First-principles data

Q: What does rev-vdW-DF2 give for Sn2Hf2S5Se3 [Pm]?
A: The energy of formation is -0.96 eV/atom.